ωB97M-V/SMD//B3LYP-D4 with no outer waters predicts that [Cu(C2H3N)(H2O)3]⁺ in aqueous solution (distorted tetrahedral, singlet, ligand bound by 1 N; ligand, in any protonation state: acetonitrile) has a Wiberg bond order from Cu to the ligand's N of 0.28 and a Wiberg bond order from Cu to water of 0.09.